First-principles data

compound; system; functional; remark; infrared intensity (per cell, field normal to the surface) [km/mol]
Q³ α-cristobalite SiO2(101) surface (4.9 SiOH nm⁻²); "band of the rock of CH3 bonded to N (mixed with the bend of CH bonded to two C and Hf; the 3rd highest in wavenumber of 3 such; 4 modes per cell) at the reacting site after the step O-H* + HfCp(NMe2)3 → O-Hf(C5H5)(NMe2)2* + HNMe2, 1.6 nm² cell"; r2SCAN+rVV10; "not checked against measurements; the product may have lower forms"; 22
otherwise H-passivated Si(001)-(2×1) surface; "band of the Si-C stretch of CH bonded to C and Si (mixed with the motion of the slab's own bonds; 2 modes per cell) at the reacting site after the step C2H2(g) → C2H2* (at the two atoms of one dimer (bare Si and bare Si)), 2.4 nm² cell"; rev-vdW-DF2; "not checked against measurements; the product may have lower forms"; 4.8